formula	symmetry	theory	result
Ba6PtS5	C2/m	HSE06	electronic permittivity 4.84; refractive index 2.20; birefringence 0.001; reflectance below the gap 0.141; electronic polarisability 52.3 Å³ per formula unit
Ba3MgRu2O9	P-3m1	r2SCAN	rms displacement along one axis at 298 K (Ba) 0.071 Å; rms displacement along one axis at 298 K (Mg) 0.073 Å; rms displacement along one axis at 298 K (Ru) 0.052 Å; rms displacement along one axis at 298 K (O) 0.079 Å